DFT results

crystal & system & functional & remark & initial-state Zn 2p core-level binding-energy shift relative to the perfect crystal, averaged over 2 atoms 2.4 Å from the defect center [eV] & ΔE$_{B}$(Zn 2p) w.r.t. perfect bulk (initial-state approx., 1 atom, 3.0 Å from defect center) [eV] & ΔE$_{B}$(Zn 2p) w.r.t. perfect bulk (initial-state approx., 1 atom, 3.1 Å from defect center) [eV] & initial-state Zn 2p core-level binding-energy shift relative to the perfect crystal, averaged over 2 atoms 3.4 Å from the defect center [eV] & initial-state Zn 2p core-level binding-energy shift relative to the perfect crystal, averaged over 2 atoms 3.6 Å from the defect center [eV] \\
\hline
zincite (ZnO) & complex formed by a vacancy on the zinc sublattice and a sulfur dopant on an oxygen site, q = 0 & r2SCAN & such values missed their lab check, which had only other elements & 0.66 & 1.10 & 0.34 & -0.32 & 0.52 \\